Computed values

compound	case	theory	remark	macroscopic migration barrier, highest saddle on the easiest long-range path minus deepest-site energy, q = +1 [eV]
H at an interstitial site in amorphous In-Si oxide (In:Si = 14:1 at. ratio)	N = 152 atoms, sample 2	HSE06 (relaxed in HSE06)	a learned potential made the glass; the activation energy is too high, to judge by measurements on In-Ga-Zn oxides	1.27